First-principles data

Crystal & Space group & Theory & Mixing energy relative to Bi2Se3 and Sb2Se3 in the R-3m structure [meV atom⁻¹] \\
\hline
monoclinic BiSb5Se9 & Cm, No. 8 & r2SCAN+D3(BJ) & -0.089 \\